Within r²SCAN on r²SCAN+rVV10 geometries, intact adsorbed XeF2 on OH-terminated m-HfO2(001) (7.6 bridging OH nm⁻²) (adsorbed at an areal density of 0.95/nm²) (remark: at best metastable, as a reacted form is lower) is found to have a vacuum level (VL) shift due to the adsorbate, referenced to the adsorbate-free surface of -0.25 eV.
gaseous Ru(CO)2(tBu-dad) (name: dicarbonyl(1,4-di-tert-butyl-1,4-diazabutadiene)ruthenium) was studied in B2GP-PLYP-D3(BJ)//ωB97X-D3(BJ) (remark: not checked against measurements; a ground state's spin is unsure), where its IE_v equals 5.89 eV, its adiabatic ionization potential equals 5.73 eV, its EA (vertical) equals 1.94 eV and its adiabatic electron affinity equals 2.18 eV.
the elementary reaction AlCpCl2* → AlCl2* + (Cp)* at the Al/Ru-terminated (110) face of RuAl was studied in RPBE//rev-vdW-DF2 (remark: an adsorbate's ring lies on the surface, and has nearly left its metal), where its transition-state energy relative to the adsorbed reactant equals 0.35 eV.
Within r²SCAN, a Ga atom (bonded to 4 O; 3.13 Å from the defect) at an O vacancy holding one H (charge -1; as H on metal; the missing O was bonded to 1 In, 1 Ga and 1 Zn; nearest metals In at 1.7 Å, Ga at 1.8 Å, Ga at 2.7 Å, Ga at 3.1 Å and In at 3.7 Å) in a-In–Ga–Zn–O with cation ratio In:Ga:Zn = 3:2:1 (remark: not checked against measurements; a learned potential made the glass; metals trap two of the electrons, and in HSE06 such forms are almost never as stable as charge +1; includes a lasting rearrangement of the glass; without the cell's charged background, about 0.2 eV higher per unit of positive charge; with the core hole its sign may differ) is found to have a Ga 1s BE shift (initial state only) vs. mean Ga BE of the defect-free film of -0.43 eV and an initial-state gallium 1s core-electron binding energy minus that of the same atom without the defect of -0.30 eV.
Within r²SCAN, an O atom (bonded to 2 In and 1 Zn; 3.34 Å from the defect) at an O vacancy holding one H (charge +1; as H on metal; the missing O was bonded to 3 In and 1 Zn; nearest metals In at 2.1 Å, In at 2.2 Å, In at 2.5 Å, Zn at 2.7 Å and In at 3.6 Å) in amorphous ternary oxide containing indium and zinc in a mole ratio of 2 to 1 (remark: such values missed their lab check; a learned potential made the glass; includes a lasting rearrangement of the glass) is found to have a ¹⁷O QCC (C_Q) of 4.87 MHz and a η_Q of 0.23.
A Ga atom (bonded to 4 O; to 6 O without the defect; 2.44 Å from the defect) at an O vacancy holding one H (charge -1; as H on metal; the missing O was bonded to 3 Ga; nearest metals Ga at 1.9 Å, Ga at 2.1 Å, Ga at 2.4 Å, Ga at 2.7 Å and Ga at 3.4 Å) in amorphous ternary oxide containing indium and gallium in a mole ratio of 1 to 2 was studied in r²SCAN (remark: not checked against measurements; a learned potential made the glass; it may ionize in a larger cell; metals trap two of the electrons, and in HSE06 such forms are almost never as stable as charge +1; without the cell's charged background, about 0.2 eV higher per unit of positive charge; with the core hole its sign may differ), where its Ga 1s BE shift (initial state only) vs. mean Ga BE of the defect-free film equals 0.57 eV and its initial-state gallium 1s core-electron binding energy minus that of the same atom without the defect equals 0.50 eV.
inward diffusion of B at the stepped Ir(211) surface (1.4 B atoms/nm², from its most stable site on the surface to that up to 2.15 Å deep) was studied in r²SCAN+rVV10 + harmonic transition-state theory on rescaled rev-vdW-DF2 geometries and vibrations (remark: not checked against measurements; the saddle leads to a state with a displaced host atom), where its common logarithm of the first-order rate constant (s⁻¹) at 200 °C equals -6.5, its common logarithm of the first-order rate constant (s⁻¹) at 300 °C equals -3.0 and its common logarithm of the first-order rate constant (s⁻¹) at 400 °C equals -0.6.
Within RPBE on r²SCAN geometries, an excess Re atom in non-crystalline Ta50N32O18 (largest interstitial voids as initial sites, relaxed, arithmetic mean over sites) (remark: the same calculation in r2SCAN missed its lab check; a learned potential made the glass; the glass settled further at some sites; single hops understate the barrier to diffusion) is found to have a single-hop diffusion barrier, easiest hop of 1.40 eV and a solution energy at the transition state of the lowest-barrier hop (bulk Re reference) of 3.28 eV.
gaseous MoO2H(iPr-amd) (name: (N,N'-diisopropylacetamidinato)hydridodioxomolybdenum) was studied in G0W0@ωB97X-D3(BJ)//ωB97X-D3(BJ) (remark: not checked against measurements), where its binding energy of the occupied level numbered 19 from the HOMO, degenerate sets counted once equals 15.9 eV, its binding energy of the occupied level numbered 20 from the HOMO, degenerate sets counted once equals 16.9 eV, its binding energy of the occupied level numbered 21 from the HOMO, degenerate sets counted once equals 17.4 eV, its binding energy of the occupied level numbered 22 from the HOMO, degenerate sets counted once equals 18.1 eV, its binding energy of the occupied level numbered 23 from the HOMO, degenerate sets counted once equals 19.3 eV and its binding energy of the occupied level numbered 24 from the HOMO, degenerate sets counted once equals 20.7 eV.
the surface step SiHCl3* → SiCl3* + H* on the Ni termination of δ-Ni2Si(100) (cell axes b < a < c) covered beforehand with 5.7 CO per nm² (A = 1.05 nm²) was studied in harmonic transition-state theory on rev-vdW-DF2 (remark: this method missed its lab check on clean surfaces' barriers; the layer rearranges into a higher form than its reference, and a lower one may exist; it may split as it lands; may be too fast, as any rise to the separated fragments isn't counted), where its base-10 logarithm of the forward reaction rate constant in s⁻¹ at 200 °C equals 12.1, its base-10 logarithm of the forward reaction rate constant in s⁻¹ at 300 °C equals 12.4 and its base-10 logarithm of the forward reaction rate constant in s⁻¹ at 400 °C equals 12.5.
the reaction Ta(CH3)3(NH2)Cl2* → Ta(CH3)3(NH)Cl2* + H* on N-terminated ε-TaN(10-11) was studied in harmonic transition-state theory on r²SCAN+rVV10//rev-vdW-DF2 (remark: the same calculation in rev-vdW-DF2 missed its lab check on barriers; a bond is so stretched that an adsorbate may be little more than its pieces; a pose with a barely broken bond is lower), where its base-10 logarithm of the forward reaction rate constant in s⁻¹ at 200 °C equals -9.1, its base-10 logarithm of the forward reaction rate constant in s⁻¹ at 300 °C equals -5.1 and its base-10 logarithm of the forward reaction rate constant in s⁻¹ at 400 °C equals -2.3.
Within r²SCAN+rVV10, an Al atom (in AlCl2; bonded to 2 Cl, and to 2 Ge of the surface) of the adsorbed product of the step AlCl3 → AlCl2* + Cl* on p(2×2) asymmetric-dimer reconstruction of clean Ge(100) (adsorbed at an areal density of 0.78/nm²) (remark: the product may have lower forms) is found to have a shortest Al-Cl bond distance of 2.10 Å, a longest Al-Cl bond distance of 2.14 Å, a min. Al-Ge bond length (to surface) of 2.57 Å, a maximum bond length r_max(Al–Ge_surf) of 2.61 Å and a height relative to the topmost heavy atom of the surface before adsorption of 1.4 Å.
Within PBEsol ΔSCF on r²SCAN+rVV10 geometries, an F atom (bonded to Al of the surface) of reacted CF2 (split into CF (on Al and O) and F (on Al)) on clean a-Al2O3 slab (adsorbed at an areal density of 0.90/nm²) (remark: not checked against measurements; one small patch, and a learned potential made the glass; other products may be lower) is found to have an E_B(F 1s) − E_B(F 1s, F bonded to C in CF2 gas) of -5.31 eV.
Within TASK, V_O near the a-La2O3/a-SiO2 interface (d = 3.3 Å from interface 2 into a-SiO2, local coordination 2 × Si) (remark: one site in one model; shallow levels aren't counted; a nearby site is lower; a lower state of another sort isn't counted) is found to have a stable charge state at the VBM of amorphous La2O3 of 2 e and a charge state of lowest formation energy at the conduction band minimum of amorphous La2O3 of 0.00 e.
Within r²SCAN, a Zn atom (bonded to 4 O; 2.54 Å from the defect) at interstitial H (charge -1; as a hydroxyl; nearest metals Zn at 2.5 Å, Ga at 2.7 Å, In at 2.7 Å, Zn at 2.7 Å and In at 2.9 Å) in a-In–Ga–Zn–O with cation ratio In:Ga:Zn = 3:1:1 (remark: not checked against measurements; a learned potential made the glass; it may ionize in a larger cell; metals trap two of the electrons, and in HSE06 such forms are almost never as stable as charge +1; without the cell's charged background, about 0.2 eV higher per unit of positive charge; with the core hole its sign may differ) is found to have a Zn 1s BE shift (initial state only) vs. mean Zn BE of the defect-free film of 0.18 eV and an initial-state zinc 1s core-electron binding energy minus that of the same atom without the defect of 0.68 eV.
Within r²SCAN, amorphous gallium zinc oxide (1:1 Ga:Zn) with one O replaced by F (E_F − E_CBM = 0, vs. ½F2 and ½O2) (remark: a learned potential made the glass; not checked against measurements; some of its traps are shallow in r2SCAN, and may ionise in a larger cell) is found to have a formation energy standard deviation among defect sites, charge -1 of 0.34 eV.
A Zn atom (neighbours O at 1.94, 1.98 and 2.03 Å; H at 1.68 Å; nearest metal Zn at 2.90 Å; 1.68 Å from the defect) at an O vacancy holding two H (charge 0; as two H on metals; the missing O was bonded to 4 Zn; nearest metals Zn at 2.0 Å, Zn at 2.1 Å, Zn at 2.4 Å, Zn at 2.8 Å and Zn at 2.9 Å) in amorphous Ga-Zn oxide (Ga:Zn = 1:5) was studied in r²SCAN (remark: not checked against measurements; a learned potential made the glass; includes a lasting rearrangement of the glass; with the core hole its sign may differ), where its Zn 1s BE shift (initial state only) vs. mean Zn BE of the defect-free film equals 0.92 eV and its initial-state zinc 1s core-electron binding energy minus that of the same atom without the defect equals 0.64 eV.
Within PBEsol on HSE06 geometries, a phosphorus-on-indium antisite (P_In) in zinc-blende InP in No. 216 (charge +1, spin 1/2, about C3v symmetry, nucleus: P with 3 In at 2.56 to 2.57 Å and 1 P at 2.61 Å, with the most spin) (remark: its structure isn't quite that of the measured centre) is found to have a local spin population from Voronoi analysis of 0.282 electrons.
Within harmonic transition-state theory on r²SCAN+rVV10//rev-vdW-DF2, N(CH3)2(ads) → CH3NCH2(ads) + H(ads) on the Pt(111) surface (remark: the same calculation in rev-vdW-DF2 missed its lab check on barriers) is found to have a base-10 logarithm of the forward reaction rate constant in s⁻¹ at 200 °C of 9.9, a base-10 logarithm of the forward reaction rate constant in s⁻¹ at 300 °C of 10.5, a base-10 logarithm of the forward reaction rate constant in s⁻¹ at 400 °C of 11.0 and a log10 k_b (s⁻¹ per site, unit coverages) at 300 °C of 4.3.
Within r²SCAN, InN (space group P6_3mc) doped with 8.9×10²⁰ cm⁻³ of O replacing 2.78% of the N atoms (neutral dopants in a periodic supercell, undoped r2SCAN lattice parameters) (remark: the same calculation in HSE06 missed its lab check) is found to have a spin–orbit coupling (SOC) correction to the optical mass for rigid-band filling of the pure host to the same electron density of 0.0 %.
The band of the symmetric C-H stretch of CH3 bonded to Si (3 modes per cell) at the reacting site before the step O-SiMe3* + AlMe2(OiPr) → O-AlMe(OiPr)* + SiMe4 (earlier: SiMe3(NMe2) binds at O-H and loses NMe2 as HNMe2) on OH-terminated α-cristobalite SiO2(101) with 4.9 single Si-OH groups per nm² (simulation cell of 1.6 nm²) was studied in rev-vdW-DF2, where its average length of the stretching bonds equals 1.103 Å.
The bismuth-gold pair (Bi_Si–Au_Si) in diamond cubic Si in No. 227 (N↑ − N↓ equivalent to 3 μB at q = +1 and 2 μB at q = 0, higher-lying local minimum at q = 0) was studied in HISS (remark: the spin is unsure), where its total mass-weighted distortion ΔQ (+1/0) equals 1.28 amu^½ Å and its max. atomic displacement, +1/0 equals 0.06 Å.
C/Ni(100) (single adatom) was studied in RPBE, where its closest Ni separation at the energetically most favourable adsorption site equals 1.85 Å, its Δz from the clean surface's topmost atom, at the most stable binding site equals 0.31 Å, its q_Bader at the most stable adsorption site equals -0.80 e and its magnitude of the adatom's Hirshfeld magnetic moment (spin only) at the lowest-energy site equals 0.04 μB.
Within optB88-vdW//rev-vdW-DF2, cyclo[CH(O)CHCHCH2CHCH](ads) + O(ads) → cyclo[CH(O)CHCHCHCHCH](ads) + OH(ads) on Rh(100) (remark: the same calculation in rev-vdW-DF2 missed its lab check) is found to have a barrier height from the separately adsorbed reactants of 1.00 eV.